Task: estimate the DD-PBE0 on HSE06 geometries result for the complex formed by substitutional N on the O site and substitutional La on the Zr site in monoclinic zirconium dioxide (P21/c, No. 14) (charge -1, spin 1/2, on the O site with 4 Zr at a mean 2.21 Å, about C1 symmetry, nucleus: N with 3 Zr at 2.19 to 2.28 Å and 1 La at 2.44 Å, part of the defect and with the most spin) (remark: this charge is never the stable one).
Answer: isotropic ¹⁴N hyperfine coupling a 17.3 MHz, axial ¹⁴N hyperfine coupling b (A∥ = a + 2b) 36.4 MHz, quadrupole coupling eQVzz/h of ¹⁴N 5.71 MHz and net spin on the atom (in its Voronoi cell) 0.810 electrons

Q: What does r2SCAN on HSE06 geometries give for N on O's site next to N on O's site in HfSiO4 (I41/amd) (charge -1, spin 1/2, about C1 symmetry, nucleus: N with 1 Si at 1.70 Å and 2 Hf at 2.14 to 2.24 Å, part of the defect and with the most spin) (remark: this charge is never the stable one; in a test radical the isotropic part was over 25% off the all-electron value)?
A: The isotropic ¹⁴N hyperfine coupling a is 42.6 MHz and the axial ¹⁴N hyperfine coupling b (A∥ = a + 2b) is 33.6 MHz.

Task: estimate the HSE06 result for the complex formed by a N vacancy and substitutional Mg on the B site in hexagonal boron nitride (at the measured lattice, charge +1, spin 1/2, about Cs symmetry, nucleus: N with 2 B at 1.42 Å and 1 Mg at 1.98 Å, with the most spin, mean of 2 alike).
Answer: isotropic ¹⁴N hyperfine coupling a 44.5 MHz, axial ¹⁴N hyperfine coupling b (A∥ = a + 2b) 21.2 MHz, quadrupole coupling eQVzz/h of ¹⁴N 2.16 MHz, field-gradient asymmetry η 0.46, net spin on the atom (in its Voronoi cell) 0.406 electrons and net s spin on the atom (in its PAW sphere) 0.021 electrons

Q: What does HSE06 give for O on N's site next to a vacancy of N in wurtzite GaN (P63mc) (charge +1, spin 1/2, about Cs symmetry, nucleus: N with 4 Ga at 1.93 to 1.97 Å, 3.61 Å from the atom with the most spin, mean of 2 alike)?
A: The isotropic ¹⁴N hyperfine coupling a is 13.0 MHz, the axial ¹⁴N hyperfine coupling b (A∥ = a + 2b) is 1.10 MHz, the quadrupole coupling eQVzz/h of ¹⁴N is -0.45 MHz, the field-gradient asymmetry η is 0.42, the net spin on the atom (in its Voronoi cell) is 0.025 electrons and the net s spin on the atom (in its PAW sphere) is 0.004 electrons.

Q: What does PBEsol on HSE06 geometries give for Ca on Al's site next to Ti on Al's site in wurtzite AlN (P63mc) (charge -1, spin 1/2, about Cs symmetry, nucleus: N with 2 Al at 1.84 Å, 1 Ti at 1.90 Å and 1 Ca at 2.26 Å, 1.9 Å from the atom with the most spin)?
A: The isotropic ¹⁴N hyperfine coupling a is -3.35 MHz, the axial ¹⁴N hyperfine coupling b (A∥ = a + 2b) is -0.69 MHz, the quadrupole coupling eQVzz/h of ¹⁴N is 0.48 MHz and the net spin on the atom (in its Voronoi cell) is -0.003 electrons.

Q: What does HSE06 give for substitutional Ag on the Si site in β-silicon nitride (charge -2, spin 1/2, about Cs symmetry, nucleus: N with 2 Si at 1.65 Å and 1 Ag at 2.05 Å, 2.05 Å from the atom with the most spin)?
A: The isotropic ¹⁴N hyperfine coupling a is 19.9 MHz, the axial ¹⁴N hyperfine coupling b (A∥ = a + 2b) is 4.83 MHz, the quadrupole coupling eQVzz/h of ¹⁴N is -1.93 MHz, the field-gradient asymmetry η is 0.00, the net spin on the atom (in its Voronoi cell) is 0.096 electrons and the net s spin on the atom (in its PAW sphere) is 0.008 electrons.

Q: What does HSE06 give for the complex formed by substitutional N on the O site and substitutional N on the O site in rutile tin dioxide (charge +1, spin 1/2, about C1 symmetry, nucleus: N with 1 N at 1.42 Å and 2 Sn at 2.09 to 2.13 Å, part of the defect and with the most spin) (remark: this charge is never the stable one)?
A: The isotropic ¹⁴N hyperfine coupling a is 33.9 MHz, the axial ¹⁴N hyperfine coupling b (A∥ = a + 2b) is 34.1 MHz, the quadrupole coupling eQVzz/h of ¹⁴N is -4.31 MHz, the field-gradient asymmetry η is 0.45, the net spin on the atom (in its Voronoi cell) is 0.671 electrons and the net s spin on the atom (in its PAW sphere) is 0.020 electrons.

Q: What does DD-PBE0 on HSE06 geometries give for the complex formed by substitutional N on the O site and substitutional N on the O site in ordered Hf0.5Zr0.5O2 (Pc, No. 7) (polar orthorhombic phase, Hf and Zr in alternate (001) planes, charge +1, spin 1/2, on the O site with 1 Hf and 2 Zr at a mean 2.11 Å and the O site with 1 Hf and 2 Zr at a mean 2.11 Å, about C1 symmetry, nucleus: N with 1 N at 1.36 Å, 1 Zr at 2.06 Å and 1 Hf at 2.16 Å, part of the defect and with the most spin)?
A: The isotropic ¹⁴N hyperfine coupling a is 17.8 MHz, the axial ¹⁴N hyperfine coupling b (A∥ = a + 2b) is 27.3 MHz, the quadrupole coupling eQVzz/h of ¹⁴N is -4.32 MHz and the net spin on the atom (in its Voronoi cell) is 0.543 electrons.

Q: What does r2SCAN on HSE06 geometries give for the complex formed by substitutional P on the Si site and substitutional Al on the Si site in sinoite (disilicon dinitride oxide) (charge +1, spin 1/2, about C1 symmetry, nucleus: N with 2 Si at 1.69 to 1.71 Å and 1 Al at 1.80 Å, 2.88 Å from the atom with the most spin) (remark: in a test radical the isotropic part was over 25% off the all-electron value)?
A: The isotropic ¹⁴N hyperfine coupling a is 8.32 MHz and the axial ¹⁴N hyperfine coupling b (A∥ = a + 2b) is 4.86 MHz.